Simulation summary

| Compound | Method | Remark | Distance from the centre of the largest interstitial void to the nearest atomic nucleus [Å] |
|---|---|---|---|
| Σ25 (710)[001] symmetric tilt grain boundary in β-Sn | r2SCAN | r2SCAN puts another bulk phase lower; may depend on the cell's size; the boundary is a wide layer | 2.45 |
| the (31-44) twin boundary in hcp Ti | r2SCAN | r2SCAN puts another bulk phase lower; may depend on the cell's size | 2.07 |
| asymmetric Σ9 [1-10] tilt boundary in bcc Ta whose grains meet on (552) and (-1-12) planes | r2SCAN | may depend on the cell's size | 2.09 |